DFT results

Crystal, Space group, Functional, Mean electron mass [m_e]
orthorhombic MnF5, Pbcm, r2SCAN+U+rVV10, 19.00
triclinic C28H34N4, P-1, r2SCAN+rVV10, 6.40
monoclinic Ba6Y2Al4O15, P2/c, r²SCAN, 0.68
orthorhombic Li3GaAs2, Ibam, r²SCAN, 0.34
SrPbI4, P2/m, r2SCAN+rVV10, 0.59
Cu2BeBr4, I-42m, r²SCAN, 0.30
monoclinic Tl2TcI4Cl2, C2/m, r2SCAN+rVV10, 1.20
orthorhombic Gd4Au2O9, Pbcn, r²SCAN, 1.50
monoclinic CsAc2(IO6)(O2), P2/m, r²SCAN, 0.82
RaFe2OS2, Pmmn, r²SCAN, 6.00
trigonal Mg2SBr2, P-3m1, r2SCAN+rVV10, 0.47
hexagonal La3ZnGaSe7, P63, r2SCAN+rVV10, 0.67
rhombohedral Li4Y3SbSe8, R-3m, r²SCAN, 0.61
CaLa2Te4, P2/m, r2SCAN+rVV10, 0.44
rhombohedral CsK2Cu3As2, R-3m, r2SCAN+rVV10, 0.36
monoclinic C12H15ClO3S, C2, r2SCAN+rVV10, 1.90
CaIr(BO3)2, R-3, r²SCAN, 8.00
tetragonal Sr2CoO2Cl2, I4/mmm, r2SCAN+U, 7.50
monoclinic Rb2KInBr4, P2/m, r2SCAN+rVV10, 0.63
monoclinic Ca5As4P4, C2/m, r²SCAN, 0.51
orthorhombic Fr2VAs2, Ibam, r2SCAN+rVV10, 0.22
triclinic MnInF3, P-1, r2SCAN+U+rVV10, 0.51
triclinic RbAg(SO4)2, P-1, r²SCAN, 18.00
orthorhombic LaCuSnS3, Pnma, r²SCAN, 0.49
rhombohedral Tl2BaMo2O8, R-3m, r²SCAN, 2.50
monoclinic CrVS4, C2, r2SCAN+rVV10, 2.90
gamma-MgH2, Pbcn, r²SCAN, 0.53
triclinic C23H24Cl2CoN5O2P, P1, r2SCAN+rVV10, 22.00
monoclinic BaSn2S3, P21/m, r2SCAN+rVV10, 0.57
trigonal SrPdPuO6, P-31c, r²SCAN, 32.00
rhombohedral CaBeAsH, R-3m, r²SCAN, 0.46
monoclinic C10H8Br2CdI2N2, P21/c, r2SCAN+rVV10, 8.30